Computed values

PET-MAD-S 1.6 (machine-learned potential) gives Pb2Mg2SeSTe2 in Pm an isotropic shear modulus μ (Hill approximation) of 20.62 GPa, a VRH Young's modulus of 53.19 GPa, a Poisson's ratio (Voigt–Reuss–Hill average) of 0.289, a speed of sound (longitudinal, polycrystalline) of 3.316 km s⁻¹, a transverse wave speed c<sub>T</sub> in a polycrystalline solid of 1.805 km s⁻¹ and a θ<sub>D</sub> from elastic constants of 199.3 K.
PET-MAD-S 1.6 (machine-learned potential) gives HfTa<sub>2</sub>V<sub>3</sub>C<sub>6</sub> in P4/mmm an isotropic shear modulus μ (Hill approximation) of 152.3 GPa, a VRH Young's modulus of 381.0 GPa, an elastic stiffness coefficient c<sub>11</sub> of 476.4 GPa, an elastic stiffness coefficient c<sub>12</sub> of 215.7 GPa, an elastic stiffness coefficient c<sub>13</sub> of 84.93 GPa and an elastic stiffness coefficient c<sub>33</sub> of 569.4 GPa.
PBEsol gives Fr3AtI2Br3Cl3 in Cm an isotropic shear modulus μ (Hill approximation) of 5.55 GPa, a VRH Young's modulus of 14.26 GPa, a highest phonon frequency at q = 0 for the cell used in the calculation of 239.6 cm^-1, an energy of mixing ΔE<sub>mix</sub> (reference states: FrIBrCl and FrAtBrCl, both in space group R3m) of 0.039 meV/atom, a Poisson's ratio (Voigt–Reuss–Hill average) of 0.285 and a speed of sound (longitudinal, polycrystalline) of 1.851 km s⁻¹.
SevenNet-0 (machine-learned potential) predicts that CuAlSn<sub>2</sub>O<sub>6</sub> in R3 has an isotropic shear modulus μ (Hill approximation) of 62.41 GPa, a VRH Young's modulus of 163.8 GPa, an elastic stiffness coefficient c<sub>11</sub> of 273.0 GPa, an elastic stiffness coefficient c<sub>12</sub> of 137.3 GPa, an elastic stiffness coefficient c<sub>13</sub> of 82.99 GPa and an elastic stiffness coefficient c<sub>33</sub> of 193.9 GPa.
EAM (force field) gives Ta<sub>8</sub>Pd in I4/mmm an isotropic shear modulus μ (Hill approximation) of 63.20 GPa, a VRH Young's modulus of 170.0 GPa, an elastic stiffness coefficient c<sub>11</sub> of 239.9 GPa, an elastic stiffness coefficient c<sub>12</sub> of 156.5 GPa, an elastic stiffness coefficient c<sub>13</sub> of 153.9 GPa and an elastic stiffness coefficient c<sub>33</sub> of 239.7 GPa.
vdW-DF3-opt2 predicts that AgInC<sub>4</sub>N<sub>4</sub> in P-43m has an isotropic shear modulus μ (Hill approximation) of 0.71 GPa, a VRH Young's modulus of 2.11 GPa, an elastic stiffness coefficient c<sub>11</sub> of 31.03 GPa, an elastic stiffness coefficient c<sub>12</sub> of 30.23 GPa and an elastic stiffness coefficient c<sub>44</sub> of 1.04 GPa.
PET-MAD-S 1.6+D3(BJ) (machine-learned potential) predicts that Sc<sub>4</sub>In<sub>2</sub>YN<sub>7</sub> in R3m has an isotropic shear modulus μ (Hill approximation) of 128.5 GPa, a VRH Young's modulus of 314.4 GPa, an elastic stiffness coefficient c<sub>11</sub> of 380.3 GPa, an elastic stiffness coefficient c<sub>12</sub> of 99.74 GPa, an elastic stiffness coefficient c<sub>13</sub> of 88.49 GPa and an elastic stiffness coefficient c<sub>33</sub> of 389.4 GPa.
PET-MAD-S 1.6 (machine-learned potential) predicts that Li<sub>2</sub>ZnGeTe<sub>4</sub> in I-42m has an isotropic shear modulus μ (Hill approximation) of 15.44 GPa, a VRH Young's modulus of 39.55 GPa, an elastic stiffness coefficient c<sub>11</sub> of 46.16 GPa, an elastic stiffness coefficient c<sub>12</sub> of 28.43 GPa, an elastic stiffness coefficient c<sub>13</sub> of 20.23 GPa and an elastic stiffness coefficient c<sub>33</sub> of 42.50 GPa.
PBEsol gives SSeTe2Ti2 in Imm2, No. 44 an isotropic shear modulus μ (Hill approximation) of 22.98 GPa, a VRH Young's modulus of 58.24 GPa, a Poisson's ratio (Voigt–Reuss–Hill average) of 0.267, a speed of sound (longitudinal, polycrystalline) of 3.691 km s⁻¹ and a transverse wave speed c<sub>T</sub> in a polycrystalline solid of 2.080 km s⁻¹.
PET-MAD-S 1.6 (machine-learned potential) predicts that LiZrIrSn in F-43m has an isotropic shear modulus μ (Hill approximation) of 54.75 GPa, a VRH Young's modulus of 144.2 GPa, an elastic stiffness coefficient c<sub>11</sub> of 175.0 GPa, an elastic stiffness coefficient c<sub>12</sub> of 109.4 GPa, an elastic stiffness coefficient c<sub>44</sub> of 77.24 GPa and a Poisson's ratio (Voigt–Reuss–Hill average) of 0.317.
SevenNet-l3i5 (machine-learned potential) gives zirconium germanate in Cmmm an isotropic shear modulus μ (Hill approximation) of 98.55 GPa, a VRH Young's modulus of 254.6 GPa, a Poisson's ratio (Voigt–Reuss–Hill average) of 0.292, a speed of sound (longitudinal, polycrystalline) of 7.831 km s⁻¹, a transverse wave speed c<sub>T</sub> in a polycrystalline solid of 4.247 km s⁻¹ and a θ<sub>D</sub> from elastic constants of 624.3 K.
PET-OMAD-S (machine-learned potential) gives Hg<sub>3</sub>STe<sub>2</sub> in P6<sub>3</sub>mc an isotropic shear modulus μ (Hill approximation) of 11.89 GPa, a VRH Young's modulus of 32.70 GPa, an elastic stiffness coefficient c<sub>11</sub> of 59.33 GPa, an elastic stiffness coefficient c<sub>12</sub> of 38.30 GPa, an elastic stiffness coefficient c<sub>13</sub> of 31.44 GPa and an elastic stiffness coefficient c<sub>33</sub> of 73.60 GPa.
PET-OMat-S (machine-learned potential) predicts that ZrTa<sub>2</sub>Rh<sub>9</sub> in P-3m1 has an isotropic shear modulus μ (Hill approximation) of 138.0 GPa, a VRH Young's modulus of 348.0 GPa, a highest phonon frequency at q = 0 for the cell used in the calculation of 237.5 cm^-1, an energy of mixing ΔE<sub>mix</sub> (reference states: TaRh<sub>3</sub> and ZrRh<sub>3</sub>, both in space group Pm-3m) of -5.070 meV/atom, a Poisson's ratio (Voigt–Reuss–Hill average) of 0.261 and a speed of sound (longitudinal, polycrystalline) of 5.783 km s⁻¹.
r²SCAN gives InSe in Pnnm an isotropic shear modulus μ (Hill approximation) of 17.80 GPa, a VRH Young's modulus of 43.20 GPa, a highest phonon frequency at q = 0 for the cell used in the calculation of 235.1 cm^-1, a Poisson's ratio (Voigt–Reuss–Hill average) of 0.213, a speed of sound (longitudinal, polycrystalline) of 2.899 km s⁻¹ and a transverse wave speed c<sub>T</sub> in a polycrystalline solid of 1.750 km s⁻¹.
rVV10 gives Bi<sub>2</sub>Sb<sub>2</sub>S<sub>3</sub> in R-3m an isotropic shear modulus μ (Hill approximation) of 21.65 GPa, a VRH Young's modulus of 55.18 GPa, an elastic stiffness coefficient c<sub>11</sub> of 87.98 GPa, an elastic stiffness coefficient c<sub>12</sub> of 30.40 GPa, an elastic stiffness coefficient c<sub>13</sub> of 28.12 GPa and an elastic stiffness coefficient c<sub>33</sub> of 42.42 GPa.
HSE06 predicts that Pd<sub>5</sub>AgS in P4/mmm has an isotropic shear modulus μ (Hill approximation) of 31.98 GPa, a VRH Young's modulus of 89.52 GPa, an elastic stiffness coefficient c<sub>11</sub> of 196.4 GPa, an elastic stiffness coefficient c<sub>12</sub> of 157.9 GPa, an elastic stiffness coefficient c<sub>13</sub> of 103.4 GPa and an elastic stiffness coefficient c<sub>33</sub> of 221.0 GPa.
SevenNet-l3i5 (machine-learned potential) gives Sc<sub>2</sub>Mn<sub>2</sub>CoNi<sub>3</sub> in Fmmm (remark: doubtful: it relaxed to a cell whose proportions differ from the given one's by over 8%) an isotropic shear modulus μ (Hill approximation) of 28.71 GPa, a VRH Young's modulus of 80.35 GPa, a Poisson's ratio (Voigt–Reuss–Hill average) of 0.399, a speed of sound (longitudinal, polycrystalline) of 5.078 km s⁻¹, a transverse wave speed c<sub>T</sub> in a polycrystalline solid of 2.079 km s⁻¹ and a θ<sub>D</sub> from elastic constants of 293.6 K.
PET-OMat-S (machine-learned potential) gives VMn<sub>3</sub>Sn<sub>2</sub>C<sub>2</sub> in P3m1 an isotropic shear modulus μ (Hill approximation) of 59.96 GPa, a VRH Young's modulus of 154.5 GPa, an elastic stiffness coefficient c<sub>11</sub> of 219.7 GPa, an elastic stiffness coefficient c<sub>12</sub> of 87.07 GPa, an elastic stiffness coefficient c<sub>13</sub> of 70.83 GPa and an elastic stiffness coefficient c<sub>33</sub> of 202.1 GPa.
PET-MAD-S 1.6 (machine-learned potential) gives ScAl<sub>5</sub>N<sub>6</sub> in P3m1 an isotropic shear modulus μ (Hill approximation) of 89.64 GPa, a VRH Young's modulus of 231.3 GPa, an elastic stiffness coefficient c<sub>11</sub> of 340.1 GPa, an elastic stiffness coefficient c<sub>12</sub> of 114.1 GPa, an elastic stiffness coefficient c<sub>13</sub> of 104.8 GPa and an elastic stiffness coefficient c<sub>33</sub> of 325.8 GPa.
MACE-MPA-0 (machine-learned potential) predicts that LaTaN<sub>2</sub>O in Pmc2<sub>1</sub> has an isotropic shear modulus μ (Hill approximation) of 96.46 GPa, a VRH Young's modulus of 243.5 GPa, a Poisson's ratio (Voigt–Reuss–Hill average) of 0.262, a speed of sound (longitudinal, polycrystalline) of 5.797 km s⁻¹, a transverse wave speed c<sub>T</sub> in a polycrystalline solid of 3.291 km s⁻¹ and a θ<sub>D</sub> from elastic constants of 456.7 K.
PET-OMat-S (machine-learned potential) gives Sc<sub>3</sub>NiGa<sub>2</sub>Al<sub>3</sub> in P-62m an isotropic shear modulus μ (Hill approximation) of 68.43 GPa, a VRH Young's modulus of 164.8 GPa, an elastic stiffness coefficient c<sub>11</sub> of 174.5 GPa, an elastic stiffness coefficient c<sub>12</sub> of 42.21 GPa, an elastic stiffness coefficient c<sub>13</sub> of 64.70 GPa and an elastic stiffness coefficient c<sub>33</sub> of 144.3 GPa.
PET-MAD-S 1.6 (machine-learned potential) gives CdZn<sub>3</sub>S<sub>2</sub>Se<sub>2</sub> in Pm an isotropic shear modulus μ (Hill approximation) of 26.09 GPa, a VRH Young's modulus of 68.87 GPa, a Poisson's ratio (Voigt–Reuss–Hill average) of 0.320, a speed of sound (longitudinal, polycrystalline) of 4.489 km s⁻¹, a transverse wave speed c<sub>T</sub> in a polycrystalline solid of 2.310 km s⁻¹ and a θ<sub>D</sub> from elastic constants of 272.7 K.
PBEsol predicts that NaTlBa2Br6 in R3 has an isotropic shear modulus μ (Hill approximation) of 4.10 GPa, a VRH Young's modulus of 11.37 GPa, an elastic stiffness coefficient c<sub>11</sub> of 24.45 GPa, an elastic stiffness coefficient c<sub>12</sub> of 16.93 GPa and an elastic stiffness coefficient c<sub>13</sub> of 13.80 GPa.
PET-OMat-S (machine-learned potential) predicts that full-Heusler HfPd<sub>2</sub>In has an isotropic shear modulus μ (Hill approximation) of 35.14 GPa, a VRH Young's modulus of 97.37 GPa, an elastic stiffness coefficient c<sub>11</sub> of 158.5 GPa, an elastic stiffness coefficient c<sub>12</sub> of 132.9 GPa, an elastic stiffness coefficient c<sub>44</sub> of 67.13 GPa and a Poisson's ratio (Voigt–Reuss–Hill average) of 0.385.